r²SCAN run on amorphous Si74B26 oxide (remark: a learned potential made the glass) finished: static k value = 3.73
r²SCAN with HSE06's shift run on amorphous Se-Te-Ge-Ga (30 at.% Te, 20 at.% Ge and 15 at.% Ga, balance Se) (remark: a learned potential made the glass) finished: refractive index n at λ = 1550 nm = 3.310
r²SCAN run on amorphous Si26.9B6.8Al6.4O32.3N27.5 (remark: a learned potential made the glass) finished: static k value = 6.85
r²SCAN with HSE06's shift run on amorphous Si26.8B8.5O61.5N3.2 (remark: a learned potential made the glass) finished: computed Tauc optical gap = 7.15 eV, refractive index n at λ = 633 nm = 1.500